Calculations on Al7P3Sb4 (space group R3m) with PET-MAD-S 1.6+D3(BJ) (machine-learned potential) yield a cell volume per atom of 25.1 Å^3/atom. With DFT-PBE, we obtain for InAl₂P₃ (space group No. 25) (+2% uniaxial strain along [010]) a calculated electronic band gap of 1.47 eV.